DFT results

Ti2Cr6CN3 [C2, No. 5] | SCAN (remark: doubtful: it includes the strain energy of another functional's geometry) | mixing energy relative to Ti8CN3 and Cr8CN3 in the C222 structure: -1.887 meV per atom
Ti7CrCN3 [C2] | SCAN (remark: doubtful: it includes the strain energy of another functional's geometry) | mixing energy relative to Ti8CN3 and Cr8CN3 in the C222 structure: 7.082 meV per atom